Calculated properties

## VAs2 (P6222)
optB86b-vdW results
density of states within about 0.2 eV of the Fermi level: 0.754 states/eV per atom

## MoW2 (#69)
DFT (PBEsol) results
density of states within about 0.2 eV of the Fermi level: 0.491 states/eV per atom
Drude plasma energy (mean over directions): 7.740 eV

## TiRu (#221), at 3 GPa
optB88-vdW results
density of states within about 0.2 eV of the Fermi level: 0.278 states/eV per atom
mean Fermi velocity: 6.798 10⁵ m/s

## SnGeO2S2 (#65), at 12 GPa
r2SCAN+rVV10 results
remark: doubtful
density of states within about 0.2 eV of the Fermi level: 0.041 states/eV per atom

## AuTlSe2 (#119), fixed AgTlSe2 cell
DFT (PBEsol) results
density of states within about 0.2 eV of the Fermi level: 0.575 states/eV per atom
mean Fermi velocity: 5.146 10⁵ m/s

## W2C (#162), -1.2% biaxial strain parallel to (10-10)
DFT (PBE) results
density of states within about 0.2 eV of the Fermi level: 0.558 states/eV per atom

## Sr2NbTiO6 (#123), at 2 GPa
WC results
density of states within about 0.2 eV of the Fermi level: 0.184 states/eV per atom

## B2 RuAl (Pm-3m)
PW91 results
density of states within about 0.2 eV of the Fermi level: 0.785 states/eV per atom
mean Fermi velocity: 5.536 10⁵ m/s

## CuInO2 (#99), at 3 GPa
DFT (PBEsol) results
density of states within about 0.2 eV of the Fermi level: 0.270 states/eV per atom
mean Fermi velocity: 5.993 10⁵ m/s

## Pt4GeV (#187), -2.4% biaxial strain parallel to (0001)
DFT (r2SCAN) results
remark: doubtful: the average over energy may be far from the value at the Fermi level itself, and can even change the other way
density of states within about 0.2 eV of the Fermi level: 0.799 states/eV per atom

## PbHf3C2Ge2 (#35)
DFT (PBE) results
density of states within about 0.2 eV of the Fermi level: 0.603 states/eV per atom

## Li2NiTiS4 (#10)
rSCAN results
density of states within about 0.2 eV of the Fermi level: 0.144 states/eV per atom
spin polarisation near the Fermi level: 70.64 %
largest spin moment on one atom: 1.232 μB

## ZrWTi2C4 (#166), +3% biaxial strain parallel to (0001)
DFT (PBEsol) results
density of states within about 0.2 eV of the Fermi level: 0.332 states/eV per atom
energy relative to the unstrained cell: 32.12 meV/atom
mean in-plane stress, positive in tension: 15.51 GPa

## LuYNi4Si4 (#12), +0.75% biaxial strain parallel to (001)
DFT (PBE) results
density of states within about 0.2 eV of the Fermi level: 0.643 states/eV per atom
energy relative to the unstrained cell: 1.503 meV/atom
mean in-plane stress, positive in tension: 2.029 GPa

## CuGaS2 (#156)
DFT (PBE) results
density of states within about 0.2 eV of the Fermi level: 0.148 states/eV per atom
mean Fermi velocity: 2.415 10⁵ m/s

## Ti4NbN5 (#166)
DFT (r2SCAN) results
density of states within about 0.2 eV of the Fermi level: 0.430 states/eV per atom

## ZrRuBi (#189), at 2 GPa
DFT (PBE) results
density of states within about 0.2 eV of the Fermi level: 0.665 states/eV per atom

## W3GeSi5 (#8), +3.6% (001) biaxial strain, out-of-plane dimension fixed
DFT (PBEsol) results
density of states within about 0.2 eV of the Fermi level: 0.175 states/eV per atom
energy relative to the unstrained cell: 56.78 meV/atom
mean in-plane stress, positive in tension: 16.96 GPa

## SnBi2P2I2 (R3m), at 3 GPa
PBE+D3(BJ) results
density of states within about 0.2 eV of the Fermi level: 0.516 states/eV per atom

## AsTe (Fm-3m), +1% biaxial strain in the (001) plane, other dimensions held
DFT-LDA results
density of states within about 0.2 eV of the Fermi level: 0.523 states/eV per atom
mean Fermi velocity: 15.04 10⁵ m/s
energy relative to the unstrained cell: 2.618 meV/atom
mean in-plane stress, positive in tension: 1.809 GPa

## AgNiPBr (#160)
DFT (PBE) results
density of states within about 0.2 eV of the Fermi level: 0.630 states/eV per atom
mean Fermi velocity: 2.706 10⁵ m/s

## FeNiB2 (#38), +1% [010] uniaxial strain
DFT (r2SCAN) results
density of states within about 0.2 eV of the Fermi level: 0.263 states/eV per atom
mean Fermi velocity: 4.609 10⁵ m/s
spin polarisation near the Fermi level: 17.50 %
largest spin moment on one atom: 1.487 μB

## LaIrP (I41md), -0.75% biaxial strain in the (110) plane
DFT (PBEsol) results
density of states within about 0.2 eV of the Fermi level: 0.635 states/eV per atom
energy relative to the unstrained cell: 1.691 meV/atom
mean in-plane stress, positive in tension: -1.734 GPa

## Ag3Au3Sn2 (#187), fixed Ag3Cu3Sn2 cell
DFT (PBEsol) results
density of states within about 0.2 eV of the Fermi level: 0.232 states/eV per atom

## Na2Ti2Sb2O (#139), +2.4% (001) biaxial strain, out-of-plane dimension fixed
DFT (PBEsol) results
density of states within about 0.2 eV of the Fermi level: 0.580 states/eV per atom
spin polarisation near the Fermi level: -10.69 %
largest spin moment on one atom: 0.202 μB

## TiNbCSi (R3m)
DFT (PBEsol) results
density of states within about 0.2 eV of the Fermi level: 0.585 states/eV per atom
mean Fermi velocity: 4.244 10⁵ m/s

## Zr6BSn2 (#189)
LAK results
remark: doubtful
density of states within about 0.2 eV of the Fermi level: 0.485 states/eV per atom

## B11 TiAg (#129), -0.75% [100] uniaxial strain
TPSS results
density of states within about 0.2 eV of the Fermi level: 0.480 states/eV per atom
mean Fermi velocity: 3.839 10⁵ m/s
energy relative to the unstrained cell: 0.530 meV/atom
uniaxial stress, positive in tension: -1.273 GPa

## Ge2Ga2Te5 (#164), -1.6% biaxial strain parallel to (0001)
rev-vdW-DF2 results
remark: doubtful
density of states within about 0.2 eV of the Fermi level: 0.427 states/eV per atom
energy relative to the unstrained cell: 3.737 meV/atom

## Sc2Ru3Cu3C2 (P4mm)
WC results
density of states within about 0.2 eV of the Fermi level: 0.427 states/eV per atom

## LiRuZn2 (#225), fixed ScRuZn2 cell
DFT (PBEsol) results
remark: doubtful
density of states within about 0.2 eV of the Fermi level: 0.528 states/eV per atom

## MnHgSSe (P3m1), at 1 GPa
DFT (PBEsol) results
remark: doubtful
density of states within about 0.2 eV of the Fermi level: 0.097 states/eV per atom
spin polarisation near the Fermi level: 3.45 %